With transition-state theory on rev-vdW-DF2//r²SCAN+rVV10, we obtain for the reaction SiHCl2* → SiHCl* + Cl* (decomposition of an adsorbed fragment; the group's Cl moves to a surface Ge atom that is three or more bonds from its site, and its Si atom bonds to a surface Ge atom that is two bonds from its site) at the two atoms of one dimer (Ge-SiHCl2 and Ge-H) on clean Ge(001)-(2×1) apart from the reaction site (2.56 nm² simulation cell) (remark: r2SCAN+rVV10 missed its lab check on barriers; a state with two lone dangling bonds may have a lower, spin-polarized form; the reference surface relaxed to a lower form) a lg(k/s⁻¹) at 300 °C of 3.7, a lg(k/s⁻¹) at 400 °C of 5.1 and a lg(k/s⁻¹) at 500 °C of 6.1.